## monoclinic ZrO2 [P21/c], Ga on Zr's site next to Sc on Zr's site, charge -1, spin 1/2, about C1 symmetry, nucleus: Zr with 7 O at 2.05 to 2.29 Å, 4.75 Å from the atom with the most spin
PBEsol on HSE06 geometries results
remark: this charge is never the stable one; the isotropic part is numerically unsure by about 3 MHz; the isotropic part lacks core polarization
⁹¹Zr isotropic hyperfine coupling constant: 0.71 MHz